Calculated properties

PET-OMat-S (machine-learned potential) run on Zn2TeSe (space group R-3m, no. 166) finished: bulk modulus B0 = 67 GPa
DFT-LDA run on Cu2SSe (space group P4mm, no. 99) finished: C13 = 34.32 GPa, C33 = 70.07 GPa, C44 = 12.10 GPa, Poisson's ratio from the Hill-averaged bulk and shear moduli = 0.340
GGA-PBE run on Al3Zr4 (space group P6/mmm, no. 191), -1.2% biaxial strain in the (0001) plane finished: theoretical bandgap energy = 0.00 eV; vs measured: unstrained Al3Zr4 (P6/mmm): band gap = 0 eV (metallic, no gap)
r²SCAN run on TaPbAsO6 (space group P312, no. 149) finished: lowest optical phonon frequency at Γ (imaginary shown as negative) = 56.50 1/cm